Computed values

Q: What does r2SCAN give for F6MoNi (No. 148) (-1.2% uniaxial strain along [0001])?
A: The volume is 12.6 Å³/atom.